Calculated properties

With HSE, we obtain for a Si atom occupying a Sb lattice site in tetragonal Al2SbAs (#115) (atomically ordered alloy) a nearest-neighbour Si–Al distance, charge state 0 of 2.44 angstrom, a Si displacement from the ideal lattice site, charge state 0 of 0.07 angstrom, a nearest-neighbour Si–Al distance, charge state -1 of 2.42 angstrom and a Si displacement from the ideal lattice site, charge state -1 of 0.00 angstrom.
With DD-RSH-CAM, we obtain for a Si atom occupying a P lattice site in tetragonal InAlP2 (#115) a nearest-neighbour Si–Al distance, charge state +1 of 2.44 angstrom, a Si displacement from the ideal lattice site, charge state +1 of 0.22 angstrom, a nearest-neighbour Si–Al distance, charge state 0 of 2.43 angstrom, a Si displacement from the ideal lattice site, charge state 0 of 0.12 angstrom, a nearest-neighbour Si–Al distance, charge state -1 of 2.41 angstrom and a Si displacement from the ideal lattice site, charge state -1 of 0.02 angstrom.